compound, symmetry, system, functional, remark, surface formation energy [J/m^2]
InN(10-10) slab, -, d_slab = 12.3 Å, r²SCAN, -, 1.44
HfNb11, Cmmm, "(010) surface, 13.9 Å film", PET-MAD-S 1.6 (machine-learned potential), -, 2.19
LaRu, P63/mmc, "(11-20) surface, 7.3 Å film", PET-MAD-S 1.6 (machine-learned potential), -, 1.14
C4SiTaZr2(11-20) slab, P3m1, d_slab = 5.1 Å, r²SCAN, -, 1.72
AlIr2Zn(1 1 0) slab, Fm-3m, d_slab = 10.6 Å, r²SCAN+SOC, -, 2.28
KO6Pb2Ru(0 1 0) slab, P2_1/c, d_slab = 6.3 Å, GGA-PBEsol, -, 0.32
Cd2CuGaS4(0 1 0) slab, Cm, d_slab = 5.8 Å, GGA-PBEsol, -, 0.41
ordered PbS0.75Se0.25(0 1 0) slab, P2_1/m, d_slab = 8.4 Å, HISS+SOC, doubtful: it includes the strain energy of another functional's geometry, 0.15